Simulation summary

formula, system, method, remark, krypton partial charge from Bader analysis [e], maximum displacement magnitude among the glass matrix atoms [Å], glass strain energy [eV]
amorphous HfAl2O5, "one Kr atom, at one cell's lowest site, centred 2.09 Å from the nearest atom of the undisturbed glass, closest contact Kr to O 2.62 Å, at rest", r2SCAN+rVV10, a learned potential made the glass; bonds of the glass change, -0.01, 0.75, 0.86
amorphous Y2Si2O7, "one Kr atom, at one cell's lowest site, centred 2.5 Å from the nearest atom of the undisturbed glass, closest contact Kr to O 2.76 Å, at rest", r2SCAN+rVV10, a learned potential made the glass, 0.01, 0.32, 0.37